First-principles data

[r2SCAN with half a core hole] amorphous mixed oxide of indium, gallium and zinc in the atomic proportions 1:4:1, O atom (neighbours Ga at 1.90 Å (which has 4 O), Ga at 1.93 Å (4 O), Ga at 1.94 Å (5 O)), defect-free, melt-quenched sample 7, broadened by 1 eV, energy scale aligned to the experimental peak of ZnO (remark: not checked against measurements; a learned potential made the glass): maximum cross-section σ_max of the 1st of 2 O K-edge absorption peaks = 1.19 Mb, X-ray absorption cross-section σ at the 2nd of 2 O K-edge peaks = 0.70 Mb
[LAK with a full core hole on r2SCAN geometries] a-InGaZnO4 obtained at a quenching rate of 3 K ps⁻¹, O atom (neighbours Zn at 1.85 Å (which has 4 O), Zn at 1.92 Å (5 O), Zn at 2.07 Å (4 O), In at 2.13 Å (5 O)), defect-free, melt-quenched sample 6, broadened by 1 eV, energy scale aligned to the experimental peak of ZnO (remark: not checked against measurements; a learned potential made the glass): maximum cross-section σ_max of the 1st of 3 O K-edge absorption peaks = 0.78 Mb, X-ray absorption cross-section σ at the 2nd of 3 O K-edge peaks = 0.82 Mb, O K-edge absorption cross section at the 3rd of 3 peaks = 0.79 Mb
[r2SCAN with half a core hole] amorphous mixed oxide of indium, gallium and zinc in the atomic proportions 2:1:3, O atom (neighbours Zn at 1.91 Å (which has 4 O), Zn at 1.91 Å (4 O), Zn at 1.96 Å (4 O), Zn at 2.30 Å (5 O); 2.58 Å from the defect) at an O vacancy (charge +2; the missing O was bonded to 1 In and 2 Zn; nearest metals Zn at 2.2 Å, Zn at 2.3 Å, In at 2.4 Å, Zn at 3.1 Å and In at 3.1 Å), convolved with a 1 eV broadening function, energies calibrated on the observed peak of ZnO (remark: not checked against measurements; a learned potential made the glass): maximum cross-section σ_max of the 1st of 3 O K-edge absorption peaks = 0.89 Mb, X-ray absorption cross-section σ at the 2nd of 3 O K-edge peaks = 0.74 Mb, O K-edge absorption cross section at the 3rd of 3 peaks = 0.79 Mb
[r2SCAN with a full core hole] amorphous In-Ga-Zn oxide (In:Ga:Zn = 2:3:1), O atom (neighbours Ga at 1.87 Å (which has 4 O), Zn at 1.89 Å (4 O), In at 2.15 Å (6 O), In at 2.20 Å (6 O); 3.97 Å from the defect) at an O vacancy (charge 0; the missing O was bonded to 1 In and 2 Ga; nearest metals In at 1.3 Å, Ga at 1.8 Å, Ga at 2.4 Å, In at 3.3 Å and Zn at 3.5 Å), 1 eV broadening, energy scale calibrated to ZnO's measured peak (remark: not checked against measurements; a learned potential made the glass): maximum cross-section σ_max of the 1st of 3 O K-edge absorption peaks = 0.96 Mb, X-ray absorption cross-section σ at the 2nd of 3 O K-edge peaks = 0.96 Mb, O K-edge absorption cross section at the 3rd of 3 peaks = 0.77 Mb